## MoSeTe in P6$_3$mc
rev-vdW-DF2 results
average electron effective mass: 0.53 m₀

## MnTiI$_6$ in R3
PBE results
remark: doubtful
average electron effective mass: 0.81 m₀

## Mg$_3$Si$_2$GeN$_6$ in P31m
PBEsol results
average electron effective mass: 0.25 m₀

## AsPI6 in R3
LDA results
average electron effective mass: 0.40 m₀

## In$_2$SeS in R3m, isolated sheet, 4 layers
r2SCAN+D4 results
average electron effective mass: 0.19 m₀

## YLuSc$_2$O$_6$ in R3
PBEsol results
average electron effective mass: 2.49 m₀

## AsSbS$_3$ in C2/m
rVV10 results
average electron effective mass: 0.27 m₀

## SnGe$_3$Se$_2$Te$_2$ in Pm
PBE results
average electron effective mass: 0.24 m₀

## AlIn$_3$P$_2$As$_2$ in P1
PBE results
average electron effective mass: 0.04 m₀

## Be$_2$AlGa$_3$O$_8$ in Pm
PBE results
average electron effective mass: 0.38 m₀

## Ni$_4$SiGeO$_8$ in F$\bar{4}$3m
PBEsol results
average electron effective mass: 0.71 m₀

## PbSnCl$_4$ in Pmn2$_1$
PBEsol results
average electron effective mass: 0.83 m₀

## In$_2$Ga$_4$AsP$_5$ in Cm
r²SCAN results
average electron effective mass: 0.12 m₀

## bismuth selenobromide (BiSeBr) in Pnma
r²SCAN results
average electron effective mass: 0.35 m₀

## Zn6Se3TeS2 in P2
PBE+rVV10L+U results
average electron effective mass: 0.10 m₀

## 3R-MoS2 in R3m, sheet, 1 layer
non-SCC DFTB+LJ (tight binding) results
average electron effective mass: 0.58 m₀